Computed values

Task: estimate the SG4 result for a (100) slab of Au2SnSrZn (I-4m2, tetragonal) (11.0 Å thick).
Answer: calculated band-gap energy 0.00 eV

Q: What does HSE12s give for Na2LiRh3S6 (R-3)?
A: The calculated band-gap energy is 2.41 eV.

Q: What does HSE06 give for a (110) slab of Mo5Nb4Ti (P4/mmm, tetragonal) (4.5 Å thick)?
A: The calculated band-gap energy is 0.00 eV.

Q: What does HSE06 give for the (001) surface of RhPt (P4/nmm) (7.7 Å film)?
A: The calculated band-gap energy is 0.00 eV.

Task: estimate the r2SCAN+rVV10 result for a (110) slab of Al3Ir2Mn (P4/mmm, tetragonal) (8.3 Å thick).
Answer: calculated band-gap energy 0.00 eV

Task: estimate the HSE06 result for AgNiPt4 (P4/mmm, tetragonal).
Answer: calculated band-gap energy 0.00 eV

Q: What does r²SCAN give for a (100) slab of BaMgO2 (P4/nmm, tetragonal) (7.8 Å thick)?
A: The calculated band-gap energy is 3.15 eV.

Task: estimate the HSE06 result for a (010) slab of CoSb2-type iridium pernitride (7.3 Å thick).
Answer: calculated band-gap energy 0.00 eV

Q: What does HSE06 give for a (10-10) slab of ordered W1.5Mo1.5Al (R32, rhombohedral) (8.1 Å thick)?
A: The calculated band-gap energy is 0.00 eV.

Q: What does HSE06 give for a (110) slab of AuLaYZn (P4mm, tetragonal) (10.2 Å thick)?
A: The calculated band-gap energy is 0.00 eV.

Task: estimate the HSE06 result for a (11-20) slab of IrLaZn (P-6m2, hexagonal) (8.6 Å thick).
Answer: calculated band-gap energy 0.00 eV

Q: What does HSE06 give for a (100) slab of Co3Ga (I4/mmm, tetragonal) (7.2 Å thick)?
A: The calculated band-gap energy is 0.00 eV.

Q: What does rMS-RPBEl give for the (0001) surface of NbRu3 (P63/mmc) (8.7 Å film)?
A: The calculated band-gap energy is 0.00 eV.
As measured, bulk NbRu3 (phase not stated) has a band gap of 0 eV (a metal, no gap).

Task: estimate the LDA result for S2SeTaTe5Ti3 (Pm, monoclinic).
Answer: calculated band-gap energy 0.00 eV

Q: What does HSE06 give for a (001) slab of chromium tetraphosphide (C2/c, monoclinic) (10.6 Å thick) (remark: doubtful)?
A: The calculated band-gap energy is 0.00 eV.

Task: estimate the PBEsol result for a (010) slab of ordered In0.5Ga0.5P (Cm, monoclinic) (6.0 Å thick).
Answer: calculated band-gap energy 0.44 eV
As measured, bulk In0.5Ga0.5P (phase not stated) has a band gap of 1.8 eV.